Computed values

According to PET-OMat-S (machine-learned potential), the Ni-Zn-Pt compound Ni3ZnPt2 (C2/m, #12) (remark: doubtful: the cell and its end members may not have kept one structure) has a formation energy referenced to the P4/mmm phases of NiZn and NiPt of -33.14 meV atom⁻¹.